Computed values

PBEsol+D3(BJ) gives Mg2ZnHgSeTe3 (Aem2) (remark: doubtful: it includes the strain energy of another functional's geometry) an E_mix (ref. Mg2Hg2SeTe3 and Mg2Zn2SeTe3, both Pmm2) of -4.097 meV per atom.